{"formula": "CaRhIr2B2", "sg": "Cmmm", "xc": "r2SCAN", "L* (CIELAB colour)": 74, "colour parameter a*": -4, "b* value": 4, "C* (CIELAB color)": 5}
{"formula": "ZrRhCu4", "sg": "F-43m", "xc": "r2SCAN", "L* (CIELAB colour)": 81, "colour parameter a*": -5, "b* value": 0.00, "C* (CIELAB color)": 5}
{"formula": "Sr3PtIn", "sg": "C2/m", "xc": "r2SCAN", "L* (CIELAB colour)": 78, "colour parameter a*": -1, "b* value": 5, "C* (CIELAB color)": 5}
{"formula": "Ti3IrAl2C", "sg": "Fd-3m", "xc": "r2SCAN", "L* (CIELAB colour)": 75, "colour parameter a*": 0.00, "b* value": 2, "C* (CIELAB color)": 2}
{"formula": "HfZr3Sb2", "sg": "P-4m2", "xc": "r2SCAN", "L* (CIELAB colour)": 77, "colour parameter a*": 0.00, "b* value": 1, "C* (CIELAB color)": 1}
{"formula": "HfZr3Pd4", "sg": "Pm", "xc": "r2SCAN", "L* (CIELAB colour)": 77, "colour parameter a*": -1, "b* value": 9, "C* (CIELAB color)": 9}
{"formula": "Hg4CdSe5", "sg": "I-4m2", "xc": "r2SCAN+rVV10", "L* (CIELAB colour)": 64, "colour parameter a*": -5, "b* value": 1, "C* (CIELAB color)": 5}
{"formula": "Bi10Se3", "sg": "R-3m", "xc": "r2SCAN+rVV10", "L* (CIELAB colour)": 84, "colour parameter a*": -2, "b* value": -4, "C* (CIELAB color)": 4}
{"formula": "La2YSnN", "sg": "P4/mmm", "xc": "r2SCAN+rVV10", "L* (CIELAB colour)": 69, "colour parameter a*": -1, "b* value": -4, "C* (CIELAB color)": 4}
{"formula": "Sc2Ir3Al9", "sg": "Cmcm", "xc": "r2SCAN", "L* (CIELAB colour)": 75, "colour parameter a*": 0.00, "b* value": 2, "C* (CIELAB color)": 2}
{"formula": "Fe2Rh4GaAl", "sg": "P4/mmm", "xc": "r2SCAN", "L* (CIELAB colour)": 79, "colour parameter a*": -1, "b* value": -2, "C* (CIELAB color)": 2}
{"formula": "La3Rh7As4", "sg": "C2/m", "xc": "r2SCAN", "L* (CIELAB colour)": 76, "colour parameter a*": 2, "b* value": 3, "C* (CIELAB color)": 4}
{"formula": "ScNiPtAl", "sg": "F-43m", "xc": "r2SCAN", "L* (CIELAB colour)": 71, "colour parameter a*": 12, "b* value": 3, "C* (CIELAB color)": 12}
{"formula": "Sc2RhPt3Si4", "sg": "P-4m2", "xc": "r2SCAN", "L* (CIELAB colour)": 74, "colour parameter a*": -1, "b* value": 1, "C* (CIELAB color)": 1}
{"formula": "Ba4SbOTe", "sg": "Cmcm", "xc": "r2SCAN+rVV10", "L* (CIELAB colour)": 58, "colour parameter a*": -6, "b* value": 0.00, "C* (CIELAB color)": 6}
{"formula": "Hf5Co2Ir", "sg": "I4/mcm", "xc": "r2SCAN", "L* (CIELAB colour)": 79, "colour parameter a*": -1, "b* value": 2, "C* (CIELAB color)": 2}
{"formula": "Pd2PtSb", "sg": "P4/mmm", "xc": "r2SCAN", "L* (CIELAB colour)": 83, "colour parameter a*": -1, "b* value": 3, "C* (CIELAB color)": 3}
{"formula": "Ca3Pt8Sb", "sg": "R3m", "xc": "r2SCAN", "L* (CIELAB colour)": 79, "colour parameter a*": -1, "b* value": 2, "C* (CIELAB color)": 2}
{"formula": "ThOsSi3", "sg": "I4mm", "xc": "r2SCAN", "L* (CIELAB colour)": 78, "colour parameter a*": 1, "b* value": 2, "C* (CIELAB color)": 2}
{"formula": "Y2PdCuAl4", "sg": "Amm2", "xc": "r2SCAN", "L* (CIELAB colour)": 79, "colour parameter a*": -2, "b* value": 2, "C* (CIELAB color)": 3}
{"formula": "SrZr3N4", "sg": "R-3m", "xc": "r2SCAN", "L* (CIELAB colour)": 66, "colour parameter a*": 32, "b* value": 39, "C* (CIELAB color)": 51}
{"formula": "Fe4Al3", "sg": "I4/mmm", "xc": "r2SCAN", "L* (CIELAB colour)": 77, "colour parameter a*": 3, "b* value": -1, "C* (CIELAB color)": 3}
{"formula": "SrPtSi3", "sg": "I4mm", "xc": "r2SCAN", "L* (CIELAB colour)": 74, "colour parameter a*": 7, "b* value": 2, "C* (CIELAB color)": 7}
{"formula": "Co2N", "sg": "Cmmm", "xc": "r2SCAN", "L* (CIELAB colour)": 81, "colour parameter a*": 1, "b* value": 2, "C* (CIELAB color)": 2}